DFT results

Na2LiIrCl6 (R3), neutral hydrogen interstitial, simulation box of 40 atoms / r2SCAN / total spin moment ms of the cell: 1 Bohr magnetons
AlICl6 (P21), tellurium atom occupying an iodine lattice site, 1 of 6 replaced / rVV10 / total spin moment ms of the cell: 1 Bohr magnetons / maximum local spin moment: 0.319 Bohr magnetons
MgAl2O4 (Cmcm), P substituting for Mg, 25% P / r2SCAN-L / total spin moment ms of the cell: 1 Bohr magnetons / maximum local spin moment: 0.422 Bohr magnetons
FeSi-type RuSi, chromium atom occupying a ruthenium lattice site, 1 of 16 replaced / LDA / total spin moment ms of the cell: 2 Bohr magnetons / maximum local spin moment: 1.261 Bohr magnetons
ZnInGeN3 (P21), neutral zinc antisite on the germanium site, simulation box of 36 atoms / r2SCAN (remark: doubtful: the moment doesn't fit the electron count, so bands are partly filled on this k-mesh) / total spin moment ms of the cell: 1.85 Bohr magnetons / maximum local spin moment: 0.424 Bohr magnetons
KTlCl2 (R-3m), neutral K vacancy, 28-atom cell / mBEEF / total spin moment ms of the cell: 0.999 Bohr magnetons / maximum local spin moment: 0.061 Bohr magnetons
AmO2 (Fm-3m), nitrogen atom occupying an oxygen lattice site, 1 of 16 replaced / vdW-DF-cx+U / total spin moment ms of the cell: 39 Bohr magnetons / maximum local spin moment: 5.652 Bohr magnetons
YAlGeO5 (Pbam), zinc atom occupying an aluminum lattice site, 1 of 4 replaced / PBEsol+SOC / total spin moment ms of the cell: 1 Bohr magnetons / maximum local spin moment: 0.237 Bohr magnetons / maximum absolute local orbital moment: 0.006 Bohr magnetons